First-principles data

CsScCdBr₆ (space group P312), S substituting for Br, 1/18 substitution / r²SCAN / computed largest gap near EF: 2.021 eV / computed E_LUMO − E_HOMO: 1.021 eV
ScGe₂TaO₈ (space group I4̄), W substituting for Ta, 1/4 substitution / r2SCAN+rVV10 (remark: doubtful: it includes the strain energy of another functional's geometry) / ΔE_sub: 4.0 eV
Nb2Ni2GeSi (space group Pmc21) / PET-OMat-S (machine-learned potential) / bulk modulus B: 194 GPa
In₂Al₅GaB₂P₁₀ (space group Cm) / GFN1-xTB (tight binding) (remark: doubtful: it includes the strain energy of another functional's geometry) / formation energy referenced to the R3m phases of InGa₃BP₅ and InAl₃BP₅: -18.15 meV/atom
(100) HfMoN surface (space group P4/nmm), 9.5 Å thin film / r²SCAN / density of states within about 0.2 eV of the Fermi energy: 0.555 states/eV per atom
N₂S₃Cl₂ (space group P2₁) / HSE06+D3 / a-axis length: 5.467 Å / cell parameter along the b axis: 8.831 Å / unit cell dimension c: 6.559 Å / calculated density: 2.086 g/cm3 / mean nearest-neighbor separation: 1.804 Å / lattice angle β of the conventional cell: 101.3 degrees
Mg2LaPt2 (space group I4/mmm), (100) surface, 4.1 Å film / PBEsol / surface energy σ: 1.1 J/m²
(110) MgAg₈In₂ surface (space group C2/m), 8.1 Å thin film / r²SCAN / mean nearest-neighbor separation: 2.827 Å / slab thickness between the outermost nuclei: 7.125 Å / minimum atomic pair distance r_min: 2.723 Å
Zr₃GaN₂ (space group P6₃/mmc), Al substituting for Ga, 1/6 substitution / HSE06 / ΔE_sub: 0.2 eV
Ta3Mo5 (space group I4mm), Ti substituting for Ta (next to 8 Mo and 6 Ta), 1 in 12 / r²SCAN / a-axis length: 4.513 Å / unit cell dimension c: 12.84 Å / average bond length at the dopant site (14 nearest neighbors): 2.962 Å / relative change in mean atomic volume: -0.330 %
YPt₂Ni₃ (space group P6/mmm) / PBEsol / volume per atom: 15 A^3/atom
In3Al2N2P3 (space group Imm2), (010) surface, 3.8 Å film / HSE06 / mean nearest-neighbor separation: 2.179 Å / slab thickness between the outermost nuclei: 7.223 Å / minimum atomic pair distance r_min: 1.984 Å
Mg₂Pd₅Al (space group Pbam) / HLE17 / density of states within about 0.4 eV of the Fermi energy: 0.217 states/eV per atom
Ca₃IrAl₃Si₂, thin (101̄0)-oriented layer, roughly 12 angstroms thick, using the ordered phase's crystallographic axes, outermost calcium atoms replaced by magnesium / HSE06 / density of states within about 0.2 eV of the Fermi energy: 0.362 states/eV per atom
(001) CaMg₄Ag₂ surface (space group P4₂/mnm), 6.8 Å thin film / PET-OMAD-S (machine-learned potential) / surface energy σ: 0.8 J/m²
ScTeSe (space group Cmcm), (010) surface, 7.2 Å film / PBEsol / density of states within about 0.2 eV of the Fermi energy: 1.525 states/eV per atom
MgAlB₄ (space group P6/mmm), Sn substituting for Mg, 1/4 substitution / r2SCAN+D3(BJ) (remark: doubtful: it includes the strain energy of another functional's geometry) / ΔE_sub: 3.3 eV
Ti4AlGeC2 (space group P-6m2), neutral Ge vacancy, 32-atom cell, from the pure elements / MACE-MPA-0 (machine-learned potential) / defect formation energy: 2.3 eV
(100) YNbSi surface (space group I4/mmm), 7.9 Å thin film / vdW-DF-C09 / computed band gap Eg: 0.0 eV
InAl₃P₄ (space group P4̄m2), neutral In antisite on the Al site (site 2 of 4), 32-atom supercell, referenced to the pure elements / r2SCAN+D3(BJ)-ATM / defect formation energy: 0.8 eV
Cd₅HgSe₄Te₂ (space group Cm), neutral Cd antisite on the Te site (next to 4 Cd), supercell size: 36 atoms / r2SCAN+rVV10 / computed largest gap near EF: 0.409 eV / computed E_LUMO − E_HOMO: 0.067 eV
Rb3LuF6 (space group C2/m) / PBEsol / θD from the mean sound velocity: 157.2 K
Ca₄MgIn₃ (space group R3̄m), Hg substituting for In (14-fold site), 1/12 substitution / PBEsol / ΔE_sub: -0.1 eV
Zr₈Zn₄In₃Ga (space group Immm) / r²SCAN / density of states within about 0.4 eV of the Fermi energy: 0.680 states/eV per atom